We ran MACE-MPA-0 (machine-learned potential) on Cd₂Ru (#123) and found that its shear modulus (Hill average) is 31.19 GPa, its Young's modulus (Hill average) is 82.13 GPa, its elastic constant C11 is 137.2 GPa, its elastic constant C12 is 8.25 GPa, its elastic constant C13 is 64.81 GPa and its elastic constant C33 is 144.8 GPa. We ran Stillinger-Weber (force field) on Cd4ZnS3Se2 (Imm2) and found that its shear modulus (Hill average) is 34.48 GPa, its Young's modulus (Hill average) is 87.19 GPa, its Poisson's ratio (Hill average) is 0.265, its longitudinal speed of sound in a polycrystal is 4.574 km/s, its transverse speed of sound in a polycrystal is 2.588 km/s and its elastic Debye temperature is 293.8 K. We ran SevenNet-0 (machine-learned potential) on AlBaSnZn₂ (#107) (remark: doubtful: it relaxed to a cell whose proportions differ from the given one's by over 8%) and found that its shear modulus (Hill average) is 10.28 GPa, its Young's modulus (Hill average) is 28.32 GPa, its elastic constant C11 is 52.61 GPa, its elastic constant C12 is 25.59 GPa, its elastic constant C13 is 32.78 GPa and its elastic constant C33 is 60.63 GPa. We ran MEAM (force field) on Fe₃Mn (#221) and found that its shear modulus (Hill average) is 46.35 GPa, its Young's modulus (Hill average) is 127.1 GPa, its highest zone-centre vibration of the computed cell is 218.5 cm⁻¹, its energy of mixing from Fe and Mn in the Fm-3m structure is -13.65 meV/atom, its Poisson's ratio (Hill average) is 0.371 and its longitudinal speed of sound in a polycrystal is 5.397 km/s.